Within kinetic Monte Carlo on BEEF-vdW (VASP), oxygen on W(110), after 2 L of O2 at 450 K is found to have an atomic oxygen coverage Θ of 0.32 ML. Within kinetic Monte Carlo on PET-MAD (a learned potential), O/Pt(1 ML)/Ir(111) (2 L O2 dosed at 450 K) is found to have an atomic oxygen coverage Θ of 0.39 ML. Within kinetic Monte Carlo on PET-MAD (a learned potential), the platinum (111) surface with adsorbed O from an O2 exposure of 300 × 10⁻⁶ Torr·s at 250 K is found to have an atomic oxygen coverage Θ of 0.68 ML. the molybdenum (110) surface with adsorbed O from an O2 exposure of 10 × 10⁻⁶ Torr·s at 450 K was studied in kinetic Monte Carlo on BEEF-vdW (VASP), where its atomic oxygen coverage Θ equals 0.64 ML. Within kinetic Monte Carlo on BEEF-vdW (Quantum ESPRESSO, hop ceiling: 5), oxygen on Ru(0001), after 15 L of O2 at 400 K is found to have an atomic oxygen coverage Θ of 0.67 ML.